Computed values

formula; symmetry; system; functional; net magnetic moment [μB per atom]
iron platinum nickel nitride Fe2PtNiN; P4/mmm, No. 123; P = 10 GPa; DFT (LDA); 1.16
TaCo5Zn4; P4/mmm; on the lattice of TaPd5Zn4; DFT (LDA); 0.34